Calculated properties

compound & symmetry & case & method & remark & result \\
\hline
trigonal La$_2$O$_3$(0001)/PbClF(001) & - & - & r2SCAN+rVV10 with HSE06 band edges & this method missed its lab check & barrier height for electrons going from PbClF to La$_2$O$_3$ 1.77 eV \\
Tl$_2$Hg$_2$NiCl$_8$ (thallium mercury nickel chloride) & #12 & - & r2SCAN+U+rVV10 & - & mean net atomic charge of Tl from Bader analysis 0.77 e; mean net atomic charge of Hg from Bader analysis 0.89 e; mean net atomic charge of Ni from Bader analysis 1.16 e; mean net atomic charge of Cl from Bader analysis -0.56 e \\
TbAu2In & #225 & neutral In vacancy, In-rich & r2SCAN & ends as Au on In's site beside a vacancy of Au & formation energy 1.2 eV \\
Mg4Pt & Pbam & - & r2SCAN & - & electric field gradient V$_{zz}$ at Pt 1.10 ×10²¹ V/m²; EFG asymmetry (Pt) 0.98 \\
alpha-copper(I) azide & - & with r2SCAN cell and atomic positions & r2SCAN with independent particles and G0W0's gap, at 589 nm & - & index of refraction 2.43 \\
Au$_2$V$_4$CN & #164 & - & r2SCAN & - & electric field gradient V$_{zz}$ at Au -21.0 ×10²¹ V/m²; EFG asymmetry (Au) 0.00; Au quadrupolar coupling magnitude 277 MHz; highest Au NQR frequency 139 MHz; electric field gradient V$_{zz}$ at C 0.01 ×10²¹ V/m² \\
clinoenstatite-type magnesium metagermanate & - & Ge on the Mg site, crystallographic site 4e at (0, 0.09, 0.25), synthesis conditions most favoring the defect & r2SCAN with HSE06 band edges & further charges may be stable & formation energy for E$_F$ in the middle of the band gap 0.10 eV \\
La$_2$IrSn intermetallic & #11 & - & r2SCAN & - & electric field gradient V$_{zz}$ at Ir -35.8 ×10²¹ V/m²; EFG asymmetry (Ir) 0.73; Ir quadrupolar coupling magnitude 707 MHz; highest Ir NQR frequency 384 MHz \\
Zr$_2$Pt$_2$GaBi intermetallic & #122 & N incorporated on the Bi sublattice & HSE06 & - & ε(−2/−3) − E$_v$ 0.90 eV; E$_c$ − ε(−2/−3) 0.35 eV; ε(−3/−4) − E$_v$ 1.14 eV; E$_c$ − ε(−3/−4) 0.11 eV \\
TiIrZnAl intermetallic & #216 & - & GW (G0W0@r2SCAN) & - & calculated band gap in the presence of spin-orbit coupling 0.44 eV \\
Pr$_2$Ir$_3$Ge$_5$ (praseodymium iridium germanide) & #72 & 193Ir Mössbauer resonance & r2SCAN & - & average isomer shift relative to Ir metal -0.09 mm/s \\
RbHg$_2$InS$_4$ (rubidium mercury indium sulfide) & #23 & - & r2SCAN+rVV10 & - & Hg quadrupolar coupling magnitude 631 MHz; highest Hg NQR frequency 316 MHz \\